Calculated properties

Q: What does mTASK give for Pb3O4 (P42/mbc) (on the r2SCAN structure)?
A: The calculated least direct gap is 2.24 eV.